First-principles data

r²SCAN+rVV10 gives MgSe(100)/ZrMo2O8(001) an interface separation energy of 0.712 J/m², a shortest interatomic distance across the interface of 1.99 Å and an interfacial dipole of -0.419 eV.
r²SCAN+rVV10 gives Fm-3m Al(110) on P-4m2 Si3Ge(112) [diamond structure (110)] (remark: this method failed a lab check: work of separation) an interface separation energy of 1.90 J/m².